Calculated properties

When COTe (R3m, rhombohedral) (under 0.5 GPa) is calculated with HLE17 (remark: doubtful), the conduction-band effective mass is 1.58 mₑ.
When CsCuSe (P63/mmc, hexagonal) (constrained to the TlCuSe lattice) is calculated with PBEsol, the conduction-band effective mass is 0.34 mₑ.
When ordered AuGaS1.5Te0.5 (C2, monoclinic) is calculated with HSE06, the conduction-band effective mass is 0.17 mₑ.
When C5FeO5 (C2/c, monoclinic) (-1% biaxial strain parallel to (001)) is calculated with rVV10, the conduction-band effective mass is 4.76 mₑ.